Calculated properties

formula, symmetry, case, functional, remark, substitution energy E_sub [eV]
Sn4Si4C3Ge5, "P1, triclinic", "As substitutional on Ge (site 1 of 5), 1 out of 10", MACE-MPA-0 (machine-learned potential), -, -0.4
scandium ruthenium phosphide Sc2Ru12P7, "P-6, hexagonal", "Cl substitutional on P (7-fold site), 1 out of 14", HSE06, -, 4.1
Al3GaN3P, "Cm, monoclinic", "Mg substitutional on Al (site 4 of 6), 1 out of 18", r2SCAN, -, 0.6
infinite-layer CuCaO2, -, "Si substitutional on Cu, 1 out of 8", r2SCAN, -, -4.6
Ni2In3, P-3m1, "Na substituting for Ni, 1 in 12", PET-OMat-S (machine-learned potential), -, 1.5
niobium hemicarbide, "P-3m1, trigonal", "Bi substitutional on Nb, 1 out of 18", BLYP, doubtful: it includes the strain energy of another functional's geometry, 4.4
perovskite calcium titanium trioxide, "Pnma, orthorhombic", "Ta substitutional on Ti, 1 out of 8", PBEsol, -, 0.8
hafnium telluride Hf3Te2, "I4/mmm, tetragonal", "Cu substitutional on Hf (13-fold site), 1 out of 15", PET-OMat-S (machine-learned potential), doubtful: it includes the strain energy of another functional's geometry, 1.4
Au-Ag-In-Sn compound Au4Ag5InSn2, "P3m1, trigonal", "Ga substitutional on Sn (site 1 of 2), 1 out of 8", r2SCAN+SOC, doubtful: it includes the strain energy of another functional's geometry, -0.5
fergusonite yttrium orthoniobate, "C2/c, monoclinic", "vanadium substitutional on Nb, 1 out of 4", r2SCAN, -, 1.4
SrMnCr2O8, P-3, "W substituting for Cr, 1 in 6", r2SCAN, not the ground state; doubtful, -1.6
hafnium vanadium fluoride HfVF6, "Fm-3m, cubic", "Cr substitutional on vanadium, 1 out of 4", HSE06, doubtful: it includes the strain energy of another functional's geometry, 1.7
dicobalt boride, "I4/mcm, tetragonal", "Mn substitutional on Co, 1 out of 16", PBEsol, -, -0.2
Sn2BaF5I, "Pmma, orthorhombic", "Cl substitutional on F (site 3 of 3), 1 out of 20", WC, doubtful: it includes the strain energy of another functional's geometry, 2.6
hafnium titanium carbide Hf2Ti6C5, "Cm, monoclinic", "vanadium substitutional on Hf (4-fold site), 1 out of 4", PBEsol, -, 0.3
ordered MoVS1.5Se2.5, "P3m1, trigonal", "Bi substitutional on vanadium (next to 6 Se), 1 out of 6", LDA, doubtful: it includes the strain energy of another functional's geometry, 4.1
molybdenum boride Mo3B2, "P4/mbm, tetragonal", "Zr substitutional on Mo (12-fold site), 1 out of 18", r2SCAN, doubtful, 0.1
niobium gallium carbide Nb3GaC, "Cmcm, orthorhombic", "Ti substitutional on Nb (14-fold site), 1 out of 18", PBEsol, -, -0.3
ordered Mg0.375Cd0.125Zn0.5S, "P3m1, trigonal", "Ag substitutional on Mg (site 1 of 3), 1 out of 9", PET-OMat-S (machine-learned potential), -, 3.2
zirconium arsenide Zr7As4, "P-1, triclinic", "P substitutional on As (site 4 of 4), 1 out of 16", MACE-MPA-0 (machine-learned potential), -, -0.4
Ca-Mg-Sn compound CaMgSn, "P4/nmm, tetragonal", "Bi substitutional on Sn, 1 out of 8", vdW-DF2, doubtful: it includes the strain energy of another functional's geometry, 0.1
IrSn2, Fm-3m, "Zn substituting for Sn, 1 in 16", rev-vdW-DF2, doubtful: it includes the strain energy of another functional's geometry, 0.4
Pd3ZnIn2, P4/mmm, "Pt substituting for Pd (next to 4 In, 6 Pd and 4 Zn), 1 in 12", PET-OMat-S (machine-learned potential), -, 0.1
gold nickel telluride AuNi5Te8, "I-4m2, tetragonal", "Zn substitutional on Ni (4-fold site), 1 out of 10", PBEsol, -, 0.0
HfTaB4, P6/mmm, "V substituting for Hf, 1 in 4", AM05, doubtful: it includes the strain energy of another functional's geometry, 1.5
Ba2CuO3, Immm, "Pd substituting for Cu, 1 in 5", LDA, doubtful: it includes the strain energy of another functional's geometry, -0.3
Ca-Au-Zn compound CaAuZn3, "C2/c, monoclinic", "In substitutional on Au, 1 out of 6", PBEsol, -, 0.8
Li-Tl compound Li3Tl, "Fm-3m, cubic", "Cd substitutional on Tl, 1 out of 8", PBEsol, -, 0.3
ordered WSe1.5Te0.5, "Pmm2, orthorhombic", "Cl substitutional on Te, 1 out of 4", optB88-vdW, doubtful: it includes the strain energy of another functional's geometry, -0.1
Ru3RhAl4, P4/mmm, "Sn substituting for Al (next to 4 Rh and 4 Ru), 1 in 16", SevenNet-0 (machine-learned potential), -, 1.2
A15 PdV3, "Pm-3n, cubic", "Li substitutional on vanadium, 1 out of 24", SevenNet-0 (machine-learned potential), -, 0.4
Y2La2Ge2O, "I4/mmm, tetragonal", "Cl substitutional on O, 1 out of 5", r2SCAN, doubtful, 4.8